First-principles data

Ba2Zn4Mn2As2Te5 (space group I-4m2), (109) surface by r2SCAN+rVV10 (remark: may be polar) → surface energy 0.71 J/m2
SC16 GaAs (space group Pa-3), (111) surface by DFT-r2SCAN → surface energy 0.65 J/m2; vs lab value: GaAs (F-43m): surface energy = 0.76 J/m² (single crystal, (110) face, double cantilever beam)
monoclinic AgCF$_2$O$_2$(100) (space group P2$_1$/c) by DFT-r2SCAN → surface energy 0.12 J/m2
Y12FeCo4Pb (space group Immm), (011) surface by DFT-r2SCAN → surface energy 1.12 J/m2
RuCuZn2 (space group I4/mmm), (101) surface by DFT-r2SCAN → surface energy 1.83 J/m2
trigonal Co$_2$Mg$_3$Ru(10-11) (space group P-3m1) by DFT-r2SCAN (remark: perhaps lowered by a distortion) → surface energy 1.21 J/m2
(100)-oriented As2TeSeS surface (space group #11) by r2SCAN+rVV10 → surface energy 0.20 J/m2
rhombohedral MgN$_2$Ti(10-14) (space group R-3m) by DFT-r2SCAN → surface energy 1.21 J/m2
rhombohedral calcium metasilicate(11-23) (space group R-3) by DFT-r2SCAN → surface energy 0.42 J/m2
orthorhombic AlBO$_4$V(121) (space group Imma) by DFT-r2SCAN → surface energy 0.83 J/m2
monoclinic BeIn$_4$Te$_9$Zn$_2$(11-1) (space group C2) by r2SCAN+rVV10 → surface energy 0.53 J/m2
tetragonal CaOPb$_3$Se$_3$(110) (space group P4/mmm) by r2SCAN+rVV10 (remark: perhaps lowered by a distortion) → surface energy 0.19 J/m2
cubic Nb$_4$P$_3$(310) (space group I-43d) by DFT-r2SCAN → surface energy 1.64 J/m2
orthorhombic cobalt ditelluride(110) by r2SCAN+D4 → surface energy 0.71 J/m2
MnPd4H (space group Amm2), (001) surface by DFT-r2SCAN → surface energy 1.38 J/m2
cubic AsBrTe(111) (space group F-43m) by r2SCAN+rVV10 → surface energy 0.27 J/m2